[r²SCAN+rVV10] HfO2(-111) (monoclinic, hydroxylated, terminal OH 2.3/nm², bridging OH 2.3/nm²), band of the O-H stretch of hydrogen-bonded OH bonded to two Hf (one mode per cell) at the reacting site before the step O-H* + SiMe3Cl → O-SiMe3* + HCl, lateral cell size 1.3 nm² (remark: such values missed their lab check in r2SCAN+rVV10; rough for a hydrogen-bonded group): anharmonic wavenumber (Morse estimate) = 2813 cm-1
[optB88-vdW//rev-vdW-DF2] the reaction Pt(CH2)(CH3)(cod)* → Pt(CH3)(cod)* + CH2* on Si-terminated PtSi(011) (axes b < a < c), cod: 1,5-cyclooctadiene (remark: the same calculation in rev-vdW-DF2 missed its lab check): activation barrier from the adsorbed reactant = 0.96 eV